{"compound": "anatase polymorph of TiO2 with 1 O-site vacancy and substitution of 2 Ti by Al per 8 formula units", "system": "SG P-1, 1 SQS cell, unstressed", "method": "r2SCAN+rVV10", "remark": "not checked against measurements; the anatase cell is partly reconstructed", "average Ti–ligand bond length [Å]": 1.931, "min. Ti bond length [Å]": 1.778, "effective coordination number of Ti": 5.4, "largest Ti displacement magnitude u_max from ideal positions [Å]": 0.50, "average Al–ligand bond length [Å]": 1.819, "min. Al bond length [Å]": 1.778}
{"compound": "rutile TiO2 with 1 Ti replaced by Si in a supercell of 8 formula units", "system": "(101)-oriented film, in-plane lattice parameters fixed to those of SnO2, space group P1", "method": "r2SCAN+rVV10", "remark": "not checked against measurements", "average Ti–ligand bond length [Å]": 1.937, "min. Ti bond length [Å]": 1.818, "effective coordination number of Ti": 5.1, "largest Ti displacement magnitude u_max from ideal positions [Å]": 0.28, "average Si–ligand bond length [Å]": 1.746, "min. Si bond length [Å]": 1.695}
{"compound": "anatase polymorph of TiO2 with 1 O-site vacancy and substitution of 2 Ti by Nd per 8 formula units", "system": "most stable configuration found, fully relaxed cell, P1 symmetry", "method": "r2SCAN+rVV10", "remark": "not checked against measurements; the anatase cell is probably only metastable; the anatase cell is partly reconstructed", "average Ti–ligand bond length [Å]": 1.881, "min. Ti bond length [Å]": 1.783, "effective coordination number of Ti": 4.7, "largest Ti displacement magnitude u_max from ideal positions [Å]": 0.81, "average Nd–ligand bond length [Å]": 2.390, "min. Nd bond length [Å]": 2.306}
{"compound": "rutile TiO2", "system": "(001) film strained 25% of the way to the lattice of IrO2, space group P42/mnm", "method": "r2SCAN+rVV10", "remark": "not checked against measurements", "average Ti–ligand bond length [Å]": 1.950, "min. Ti bond length [Å]": 1.946, "effective coordination number of Ti": 6, "largest Ti displacement magnitude u_max from ideal positions [Å]": 0.00, "largest O displacement magnitude u_max from ideal positions [Å]": 0.01}
{"compound": "anatase polymorph of TiO2 with 1 O-site vacancy and substitution of 2 Ti by Ga per 24 formula units", "system": "most stable configuration found, stress-free, Pm symmetry", "method": "r2SCAN+rVV10", "remark": "not checked against measurements", "average Ti–ligand bond length [Å]": 1.939, "effective coordination number of Ti": 5.8, "average Ga–ligand bond length [Å]": 1.916, "effective coordination number of Ga": 5}
{"compound": "rutile-phase TiO2 containing 2 In and 2 Ta in place of Ti atoms per 8 formula units", "system": "lowest arrangement found, stress-free, space group Ima2", "method": "r2SCAN+rVV10", "remark": "not checked against measurements", "average Ti–ligand bond length [Å]": 1.949, "min. Ti bond length [Å]": 1.870, "effective coordination number of Ti": 5.6, "largest Ti displacement magnitude u_max from ideal positions [Å]": 0.18, "average Ta–ligand bond length [Å]": 1.981, "min. Ta bond length [Å]": 1.927}
{"compound": "a (100) superlattice of rutile TiO2 and ZrO2", "system": "1 and 3 cation planes in turn, stress-free, space group P2", "method": "r2SCAN+rVV10", "remark": "not checked against measurements", "average Ti–ligand bond length [Å]": 1.902, "min. Ti bond length [Å]": 1.834, "effective coordination number of Ti": 4.4, "largest Ti displacement magnitude u_max from ideal positions [Å]": 0.28, "average Zr–ligand bond length [Å]": 2.097, "min. Zr bond length [Å]": 2.083}
{"compound": "rutile-type TiO2 with 2 substitutional Y on the Ti sublattice and 1 vacancy on the O sublattice per 8-formula-unit cell", "system": "most stable configuration found, (101)-oriented film pseudomorphic on SnO2, P1 symmetry", "method": "r2SCAN+rVV10", "remark": "not checked against measurements", "average Ti–ligand bond length [Å]": 1.907, "min. Ti bond length [Å]": 1.760, "effective coordination number of Ti": 4.9, "largest Ti displacement magnitude u_max from ideal positions [Å]": 0.46, "average Y–ligand bond length [Å]": 2.242, "min. Y bond length [Å]": 2.202}
{"compound": "anatase polymorph of TiO2 with 1 O-site vacancy and substitution of 1 Ti by Mg per 16 formula units", "system": "most stable configuration found, stress-free, Pm symmetry", "method": "r2SCAN+rVV10", "remark": "not checked against measurements", "average Ti–ligand bond length [Å]": 1.931, "min. Ti bond length [Å]": 1.794, "effective coordination number of Ti": 5.7, "largest Ti displacement magnitude u_max from ideal positions [Å]": 0.22, "average Mg–ligand bond length [Å]": 2.028, "min. Mg bond length [Å]": 1.963}
{"compound": "Ti-site-substituted TiO2 of α-PbO2 type containing 1 Hf per 8-formula-unit cell", "system": "fully relaxed, space group C2", "method": "r2SCAN+rVV10", "remark": "not checked against measurements; the α-PbO2-type cell's phonons weren't tested", "average Ti–ligand bond length [Å]": 1.942, "effective coordination number of Ti": 5.5, "average Hf–ligand bond length [Å]": 2.060, "effective coordination number of Hf": 5.8}
{"compound": "lead- and fluorine-doped TiO2 anatase (1 Pb in place of titanium and 2 F in place of oxygen in 8 formula units)", "system": "lowest-energy configuration in the search, zero-stress geometry, symmetry P-42m", "method": "r2SCAN+rVV10", "remark": "not checked against measurements", "average Ti–ligand bond length [Å]": 1.922, "min. Ti bond length [Å]": 1.822, "effective coordination number of Ti": 5.7, "largest Ti displacement magnitude u_max from ideal positions [Å]": 0.29, "average Pb–ligand bond length [Å]": 2.505, "min. Pb bond length [Å]": 2.498}
{"compound": "anatase-phase TiO2 in which 2 Y and 1 W replace Ti atoms in a cell of 8 formula units", "system": "most stable configuration found, fully relaxed cell, P1 symmetry", "method": "r2SCAN+rVV10", "remark": "not checked against measurements; the anatase cell is partly reconstructed", "average Ti–ligand bond length [Å]": 1.925, "effective coordination number of Ti": 5.5, "average Y–ligand bond length [Å]": 2.297, "effective coordination number of Y": 6.6, "average W–ligand bond length [Å]": 1.850, "effective coordination number of W": 4.9}
{"compound": "rutile-phase TiO2 containing 1 La and 1 Ta in place of Ti atoms per 16 formula units", "system": "most stable configuration found, fully relaxed cell, P1 symmetry", "method": "r2SCAN+rVV10", "remark": "not checked against measurements; the rutile cell is partly reconstructed; the rutile cell can't hold a distortion that may lower it", "average Ti–ligand bond length [Å]": 1.949, "min. Ti bond length [Å]": 1.834, "effective coordination number of Ti": 5.6, "largest Ti displacement magnitude u_max from ideal positions [Å]": 0.24, "average Ta–ligand bond length [Å]": 1.980, "min. Ta bond length [Å]": 1.904}
{"compound": "periodic (100) heterostructure of rutile-structured TiO2 and HfO2", "system": "monoclinic Pc, 2:2 cation planes per period, zero-stress geometry", "method": "r2SCAN+rVV10", "remark": "not checked against measurements", "average Ti–ligand bond length [Å]": 1.939, "min. Ti bond length [Å]": 1.853, "effective coordination number of Ti": 5.2, "largest Ti displacement magnitude u_max from ideal positions [Å]": 0.21, "average Hf–ligand bond length [Å]": 2.070, "min. Hf bond length [Å]": 2.059}
{"compound": "brookite TiO2 with 1 Al for Ti and 1 P for Ti in 8 formula units", "system": "most stable configuration found, fully relaxed cell, P1 symmetry", "method": "r2SCAN+rVV10", "remark": "not checked against measurements; the brookite cell is partly reconstructed; the brookite cell's phonons weren't tested", "average Ti–ligand bond length [Å]": 1.933, "effective coordination number of Ti": 5.4, "average Al–ligand bond length [Å]": 1.900, "effective coordination number of Al": 5.8, "average P–ligand bond length [Å]": 1.548, "effective coordination number of P": 4}
{"compound": "rutile-structured TiO2", "system": "(100) film strained 25% of the way to the lattice of SnO2, space group Pnn2", "method": "r2SCAN+rVV10", "remark": "not checked against measurements", "average Ti–ligand bond length [Å]": 1.961, "min. Ti bond length [Å]": 1.913, "effective coordination number of Ti": 5.9, "largest Ti displacement magnitude u_max from ideal positions [Å]": 0.07, "largest O displacement magnitude u_max from ideal positions [Å]": 0.03}
{"compound": "anatase polymorph of TiO2 with 1 O-site vacancy and substitution of 2 Ti by Ga per 12 formula units", "system": "lowest-energy configuration in the search, zero-stress geometry, symmetry C2/m", "method": "r2SCAN+rVV10", "remark": "not checked against measurements", "average Ti–ligand bond length [Å]": 1.932, "min. Ti bond length [Å]": 1.794, "effective coordination number of Ti": 5.7, "largest Ti displacement magnitude u_max from ideal positions [Å]": 0.27, "average Ga–ligand bond length [Å]": 1.903, "min. Ga bond length [Å]": 1.857}
{"compound": "rutile-type TiO2 with 1 substitutional Ca on the Ti sublattice and 1 vacancy on the O sublattice per 16-formula-unit cell", "system": "lowest arrangement found, stress-free, space group Fmm2", "method": "r2SCAN+rVV10", "remark": "not checked against measurements; the rutile cell can't hold a distortion that may lower it", "average Ti–ligand bond length [Å]": 1.935, "min. Ti bond length [Å]": 1.785, "effective coordination number of Ti": 5.5, "largest Ti displacement magnitude u_max from ideal positions [Å]": 0.31, "average Ca–ligand bond length [Å]": 2.231, "min. Ca bond length [Å]": 2.221}
{"compound": "anatase TiO2 with 1 Er for Ti and 1 F for O in 8 formula units", "system": "lowest arrangement found, stress-free, space group Cmm2", "method": "r2SCAN+rVV10", "remark": "not checked against measurements", "average Ti–ligand bond length [Å]": 1.937, "effective coordination number of Ti": 5.8, "average Er–ligand bond length [Å]": 2.194, "effective coordination number of Er": 5.8}
{"compound": "rutile TiO2 with 1 Ca for Ti and 2 interstitial H in 8 formula units", "system": "lowest arrangement found, stress-free, space group Cm", "method": "r2SCAN+rVV10", "remark": "not checked against measurements", "average Ti–ligand bond length [Å]": 1.934, "min. Ti bond length [Å]": 1.850, "effective coordination number of Ti": 5.3, "largest Ti displacement magnitude u_max from ideal positions [Å]": 0.31, "average Ca–ligand bond length [Å]": 2.256, "min. Ca bond length [Å]": 2.205}
{"compound": "brookite TiO2 with 2 Lu for Ti and 1 O vacancy in 8 formula units", "system": "lowest arrangement found, stress-free, space group P-1", "method": "r2SCAN+rVV10", "remark": "not checked against measurements; the brookite cell is partly reconstructed; the brookite cell's phonons weren't tested", "average Ti–ligand bond length [Å]": 1.915, "effective coordination number of Ti": 5.1, "average Lu–ligand bond length [Å]": 2.226, "effective coordination number of Lu": 6.8}
{"compound": "anatase TiO2 with 2 In for Ti and 2 F for O in 8 formula units", "system": "lowest arrangement found, stress-free, space group P-421m", "method": "r2SCAN+rVV10", "remark": "not checked against measurements", "average Ti–ligand bond length [Å]": 1.939, "effective coordination number of Ti": 5.9, "average In–ligand bond length [Å]": 2.104, "effective coordination number of In": 4.8}
{"compound": "rutile-structured TiO2", "system": "coherently strained (101) film, biaxial ε_∥ = +0.5%, P1 symmetry", "method": "r2SCAN+rVV10", "remark": "not checked against measurements; its symmetry isn't settled", "average Ti–ligand bond length [Å]": 1.957, "min. Ti bond length [Å]": 1.931, "effective coordination number of Ti": 6, "largest Ti displacement magnitude u_max from ideal positions [Å]": 0.02, "largest O displacement magnitude u_max from ideal positions [Å]": 0.01}
{"compound": "tantalum- and nitrogen-doped TiO2 anatase (1 Ta in place of titanium and 1 N in place of oxygen in 8 formula units)", "system": "most stable configuration found, cell and ions fully relaxed, Cm symmetry", "method": "r2SCAN+rVV10", "remark": "not checked against measurements", "average Ti–ligand bond length [Å]": 1.951, "min. Ti bond length [Å]": 1.884, "effective coordination number of Ti": 5.9, "largest Ti displacement magnitude u_max from ideal positions [Å]": 0.08, "average Ta–ligand bond length [Å]": 1.984, "min. Ta bond length [Å]": 1.948}